gaseous PH2(OMe) / PBE0-D3(BJ) / electric dipole moment: 1.84 D / HOMO eigenvalue: -7.52 eV / calculated E_LUMO − E_HOMO: 7.14 eV / E_ZPVE: 157.4 kJ mol⁻¹ / S⦵(298 K): 283 J/(mol K) / calculated harmonic wavenumber of the strongest IR absorption band: 2310 cm^-1
single gas-phase pair of neutral Mg and Ga atoms, lowest electronic state found, positive when Ga carries the partial positive charge / scalar-relativistic r2SCAN / dipole moment function μ(R) at R = 0.5 Å: 1.08 D / dipole moment function μ(R) at R = 0.6 Å: 1.16 D / dipole moment function μ(R) at R = 0.7 Å: -1.14 D / dipole moment function μ(R) at R = 0.8 Å: -0.75 D / dipole moment function μ(R) at R = 0.9 Å: -0.66 D / dipole moment function μ(R) at R = 1 Å: -0.71 D
gaseous RhCl / PBE0-D3(BJ) (remark: spin-orbit coupling is treated only roughly) / electric dipole moment: 5.04 D / HOMO eigenvalue: -6.71 eV / calculated E_LUMO − E_HOMO: 3.44 eV / E_ZPVE: 2.1 kJ mol⁻¹ / S⦵(298 K): 251 J/(mol K) / calculated harmonic wavenumber of the strongest IR absorption band: 357 cm^-1
gaseous Pt(acac)2, name: bis(acetylacetonato)platinum / ωB97M-V without VV10//ωB97X-D3(BJ) / μ: 0.00 D
single gas-phase pair of neutral Be and V atoms, lowest electronic state found, positive when V carries the partial positive charge / scalar-relativistic r2SCAN / dipole moment function μ(R) at R = 0.7 Å: 3.06 D / dipole moment function μ(R) at R = 0.8 Å: 3.43 D / dipole moment function μ(R) at R = 0.9 Å: 3.68 D / dipole moment function μ(R) at R = 1 Å: 3.81 D / dipole moment function μ(R) at R = 1.1 Å: 3.82 D / dipole moment function μ(R) at R = 1.2 Å: 3.68 D
single gas-phase pair of neutral O and In atoms, lowest electronic state found, positive when In carries the partial positive charge / scalar-relativistic r2SCAN / dipole moment function μ(R) at R = 1.1 Å: -1.49 D / dipole moment function μ(R) at R = 1.2 Å: 0.02 D / dipole moment function μ(R) at R = 1.3 Å: 1.12 D / dipole moment function μ(R) at R = 1.4 Å: 1.97 D / dipole moment function μ(R) at R = 1.5 Å: 2.63 D / dipole moment function μ(R) at R = 1.6 Å: 3.14 D
gaseous MoCl5(OtBu) / PBE0-D3(BJ) / electric dipole moment: 5.89 D / HOMO eigenvalue: -8.48 eV / calculated E_LUMO − E_HOMO: 3.23 eV / E_ZPVE: 348.8 kJ mol⁻¹ / S⦵(298 K): 539 J/(mol K) / calculated harmonic wavenumber of the strongest IR absorption band: 1006 cm^-1
gaseous Pd(PF3)4 / PBE0-D3(BJ) / electric dipole moment: 0.00 D / HOMO eigenvalue: -8.03 eV / calculated E_LUMO − E_HOMO: 6.98 eV / E_ZPVE: 107.6 kJ mol⁻¹ / S⦵(298 K): 642 J/(mol K) / calculated harmonic wavenumber of the strongest IR absorption band: 898 cm^-1
single gas-phase pair of neutral Ge and Lu atoms, lowest electronic state found, positive when Lu carries the partial positive charge / scalar-relativistic r2SCAN / dipole moment function μ(R) at R = 0.35 Å: -0.16 D / dipole moment function μ(R) at R = 0.4 Å: 2.11 D / dipole moment function μ(R) at R = 0.45 Å: 2.26 D / dipole moment function μ(R) at R = 0.5 Å: 2.28 D / dipole moment function μ(R) at R = 0.6 Å: 3.87 D / dipole moment function μ(R) at R = 0.7 Å: 4.66 D
gaseous SiCl3(OMe) / PBE0-D3(BJ) / electric dipole moment: 1.89 D / HOMO eigenvalue: -9.09 eV / calculated E_LUMO − E_HOMO: 8.67 eV / E_ZPVE: 127.5 kJ mol⁻¹ / S⦵(298 K): 384 J/(mol K) / calculated harmonic wavenumber of the strongest IR absorption band: 1150 cm^-1
gaseous NbOF, name: fluorooxoniobium / ωB97M-V without VV10//ωB97X-D3(BJ) / μ: 4.11 D
gaseous ReO2Cl, name: chlorodioxorhenium / ωB97M-V without VV10//ωB97X-D3(BJ) / μ: 2.07 D